Calculated properties

SnGe7Si4 (Cm), -2.25% biaxial strain in the (010) plane, other dimensions held; PET-OMat-S (machine-learned potential); energy relative to the unstrained cell 12.58 meV/atom; mean in-plane stress, positive in tension -3.981 GPa
MoWSe<sub>4</sub> (P-6m2), -0.75% (0001) biaxial strain; PET-OMat-S+D3(BJ) (machine-learned potential); energy relative to the unstrained cell 1.516 meV/atom; mean in-plane stress, positive in tension -1.654 GPa
SnZrSr<sub>2</sub>O<sub>6</sub> (I4/m), (001) biaxial strain, ε<sub>∥</sub> = +2.25%, ε<sub>⊥</sub> = 0; rigid-ion Morse (force field); energy relative to the unstrained cell 14.15 meV/atom; mean in-plane stress, positive in tension 6.924 GPa
rock-salt MgO, +1.2% (001) biaxial strain; PET-OMAD-S+D3(BJ) (machine-learned potential); energy relative to the unstrained cell 2.853 meV/atom; mean in-plane stress, positive in tension 4.060 GPa
SnGeSi<sub>10</sub> (Cm), under +0.75% shear between [001] and [010]; PET-OMat-S (machine-learned potential); energy relative to the unstrained cell 0.203 meV/atom; shear stress 0.409 GPa
Ga<sub>4</sub>InYN<sub>6</sub> (Cm), +1.2% (010) biaxial strain; PBE; energy relative to the unstrained cell 2.889 meV/atom; mean in-plane stress, positive in tension 2.994 GPa
Nb<sub>2</sub>AsP (Imm2), +1% uniaxial deformation along [001]; SevenNet-0 (machine-learned potential); energy relative to the unstrained cell 0.635 meV/atom; uniaxial stress, positive in tension 1.175 GPa
NaH (Fm-3m), +1% biaxial strain in the (001) plane; PBEsol; energy relative to the unstrained cell 0.396 meV/atom; mean in-plane stress, positive in tension 0.492 GPa
Ga<sub>6</sub>InAlSb<sub>8</sub> (F-43m), (110) biaxial strain, ε<sub>∥</sub> = +3%, ε<sub>⊥</sub> = 0; PET-OMat-S (machine-learned potential); energy relative to the unstrained cell 16.85 meV/atom; mean in-plane stress, positive in tension 2.720 GPa
PbB2GeO6 (R-3), +1.5% biaxial strain in the (0001) plane; PBE; energy relative to the unstrained cell 3.990 meV/atom; mean in-plane stress, positive in tension 3.757 GPa
AlGaNP (Pmm2), (001) biaxial strain, ε<sub>∥</sub> = +2%, ε<sub>⊥</sub> = 0; PBEsol; energy relative to the unstrained cell 9.833 meV/atom; mean in-plane stress, positive in tension 5.122 GPa
VTiTa<sub>2</sub>C<sub>4</sub> (P2/m), -1% (010) biaxial strain; PET-OMAD-S (machine-learned potential); energy relative to the unstrained cell 3.563 meV/atom; mean in-plane stress, positive in tension -5.672 GPa
Ga<sub>2</sub>AgHf (P4/mmm), (001) biaxial strain, ε<sub>∥</sub> = +3%, ε<sub>⊥</sub> = 0; r2SCAN (remark: doubtful); energy relative to the unstrained cell 23.58 meV/atom
ZrHfBa<sub>2</sub>O<sub>6</sub> (Fm-3m), +0.5% (001) biaxial strain; PET-OMat-S (machine-learned potential); energy relative to the unstrained cell 0.772 meV/atom; mean in-plane stress, positive in tension 1.627 GPa
Cd2ZnS2Se (P3m1), +0.75% biaxial strain in the (0001) plane; Stillinger-Weber (force field); energy relative to the unstrained cell 1.205 meV/atom; mean in-plane stress, positive in tension 1.055 GPa
In2GaAlAs4 (Pm), +2% biaxial strain in the (001) plane; SevenNet-0 (machine-learned potential); energy relative to the unstrained cell 5.713 meV/atom; mean in-plane stress, positive in tension 1.702 GPa